[r2SCAN with HSE06 band edges] orthorhombic BaSi2, N-on-Si substitution, multiplicity 4, Wyckoff letter c, fractional position 0.2, 0.25, 0.47 (remark: further charges may be stable): zero phonon line (hole capture at charge -1) = 1.10 eV, relaxation energy (hole capture at charge -1) = 0.48 eV, emission peak if radiative (hole capture at charge -1) = 0.61 eV, emission width at 300 K (hole capture at charge -1) = 0.38 eV
[DFT-r2SCAN] Ta5Ge3 (I4/mcm), neutral Ge vacancy defect, 4a site (0, 0, 0.25), Ge-rich conditions: unrelaxed formation energy = 2.52 eV, change of net moment = 0.0 μB
[DFT-r2SCAN] GaInCu2S4 (101) (I-4), S termination above In, S and Ga, from the bulk band edges: electron affinity = 4.5 eV
[DFT-HSE06] 2H-MoS2 (P63/mmc), C on S's site next to Re on Mo's site (remark: the donor level of Re_Mo is probably too deep): binding energy (positive if they attract) (C_S(0) + Re_Mo(+1) → C_S–Re_Mo(+1)) = 0.19 eV, binding energy (positive if they attract) (C_S(-1) + Re_Mo(+1) → C_S–Re_Mo(0)) = 0.71 eV, binding energy (positive if they attract) (C_S(-1) + Re_Mo(0) → C_S–Re_Mo(-1)) = 0.80 eV
[DFT-HSE06] LiCa2C3H (201) (P4/mbm), half a plane of H termination above C, from the bulk band edges: electron affinity = 1.6 eV
[r2SCAN with HSE06 band edges] Ga(IO3)3 (P63), Zn on Ga's site (remark: further charges may be stable): transition level above valence band (+3/+2) = 0.47 eV, transition level below conduction band (+3/+2) = 4.44 eV, transition level above valence band (0/-1) = 1.27 eV, transition level below conduction band (0/-1) = 3.64 eV
[r2SCAN+rVV10] TaCu3Te3Se (0001) (R3m), 3 Cu termination above Se, from the bulk band edges: ionization potential = 5.5 eV
[DFT-HSE06] 4H-SiC, Cl–N defect pair (Cl_C–N_C) (remark: Cl_C–N_C(+4) may not be converged): net spin moment (charge +4) = 0 μB
[DFT-r2SCAN] rhombohedral perovskite AlLaO3, vacancy–vacancy defect pair (v_O–v_O): lowest energy found relative to the nearest pair (charge +4, 3.57 Å apart) = 0.06 eV, lowest energy found relative to the nearest pair (charge +4, 4.03 Å apart) = 0.07 eV, lowest energy found relative to the nearest pair (charge +4, 4.56 Å apart) = 0.15 eV, lowest energy found relative to the nearest pair (charge +4, 4.74 Å apart) = 0.15 eV, lowest energy found relative to the nearest pair (charge +4, 4.93 Å apart) = 0.14 eV, lowest energy found relative to the nearest pair (charge +4, 5.36 Å apart) = 0.17 eV
[DFT-r2SCAN] Al3Cu2Ca2 (010) (C2/m), Al3Cu2Ca2 termination above Al3Cu2Ca2: surface energy = 1.2 J/m2
[DFT-r2SCAN] Mn0.5Fe0.5CoP (Pnma), statistically disordered mixed crystal: formation energy = -0.5 eV/atom
[DFT-HSE06] HfTl2Se3 (P2_1/m), Pb-on-Tl substitution, Wyckoff position 2e at (0.75, 0.25, 0.5): transition level above valence band (+1/0) = 1.01 eV, transition level below conduction band (+1/0) = 0.01 eV